Crystal  Symmetry  System  Method  Remark  ³⁵Cl isotropic HFCC [MHz]  Anisotropic HFCC b for ³⁵Cl (A∥ = a$_{iso}$ + 2b) [MHz]
4H-carborundum  P6$_3$mc  $\mathrm{As_{Si}}$-$\mathrm{Cl_{C}}$ complex, 4H polytype, charge -1, spin 1/2, on the hexagonal site of C and the hexagonal site of Si, about C1 symmetry, nucleus: Cl with 2 Si at 2.12 to 2.40 Å, part of the defect, 2.4 Å from the atom with the most spin  HSE06  the isotropic part lacks core polarization; in a test radical the isotropic part was over 25% off the all-electron value  18.9  2.99